Calculated properties

At the r2SCAN level, Sc₄MgRh (F-43m) shows an electrons per atom (filled shells, Sc 3d) of 1.8, a band centre from the Fermi level (filled shells, Sc 3d) of -1.29 eV, an electrons per atom (filled shells, Rh 4d) of 8.5 and a band centre from the Fermi level (filled shells, Rh 4d) of -2.96 eV. According to r²SCAN+rVV10, the 121Sb Mössbauer spectrum of SrMgSb2 (Pnma) has a mean isomer shift against InSb of 0.00 mm/s. At the r2SCAN level, Mg₂CuAg (Fm-3m) shows a plasma frequency of 8.50 eV, a rms Fermi velocity of 12.9 ×10⁵ m/s and a resistivity times mean free path of 8.93 ×10⁻¹⁶ Ω m². According to r²SCAN+rVV10, CsYCuBr₆ (P1) has a hole mass (at 11° from c) of 2.9 m_e, a hole mass (at 7° from [1−10]) of 3.9 m_e and a hole mass (at 19° from [110]) of 8.2 m_e. At the HSE06 level, Li5ReO5 (C2/m) shows a sizes of the largest moments within atomic spheres (Re) of 0.89 μB. According to r²SCAN+U, MnPa₂MoO₈ (I-4m2) has a field gradient Vzz (Mn) of -0.82 ×10²¹ V/m², a field gradient's asymmetry (Mn) of 0.00, a quadrupole coupling size (Mn) of 6.55 MHz, a highest NQR line (Mn) of 1.97 MHz, a field gradient Vzz (Mo) of -0.71 ×10²¹ V/m² and a field gradient's asymmetry (Mo) of 0.00. At the r²SCAN+rVV10 level, Tl₃Ce₃SnS₈ (R-3m) shows a magnetisation of 0.024 T and a spin polarisation at Fermi level of 26 %. At the r2SCAN level, SbO(AsO4) (C2/c) shows an elastic constant (C46) of 10.2 GPa. At the r2SCAN level, Y₃Rh₂In₄ (P-6) shows a reflectance (450 nm) of 49 %, a reflectance (550 nm) of 51 %, a reflectance (633 nm) of 52 % and a reflectance (650 nm) of 52 %. At the r²SCAN+rVV10 level, Na2U2HfSe6 (C2/m) shows a mean Bader basin volume (Na) of 9.5 Å³, a mean Bader basin volume (U) of 22.1 Å³, a mean Bader basin volume (Hf) of 13.8 Å³ and a mean Bader basin volume (Se) of 36.6 Å³. At the r²SCAN+rVV10 shifted to the HSE06 gap level, Rb₂KCd₂Cl₇ (I4/mmm) shows an onset of direct absorption at 1 per μm of 4.58 eV, a calculated onset above band gap of 0.66 eV, an onset of direct absorption at 10 per μm of 6.06 eV, a direct absorption at 589 nm of 0.00 per μm and an efficiency of an ideal solar cell 0.5 μm thick by direct absorption of 0.0 %. At the r2SCAN level, Ba₂AuZn₄Ge₃ (P-4m2) shows a mean interband ε2 from 800 to 2500 nm of 26.